DFT results

crystal  space group  system  theory  average strain perpendicular to the loading direction [%]
Co9WTa2  R3m  ε_[0001] = -0.75%, uniaxial  PBEsol  0.187
SnSiC2  P6_3mc  ε_[11-20] = +0.75%, uniaxial  PBEsol  -0.145
GaInMg3O6  R3m  ε_[0001] = -4.5%, uniaxial  PBEsol  1.412
SnSi9  I-4m2  ε_[001] = +0.5%, uniaxial  PBEsol  -0.143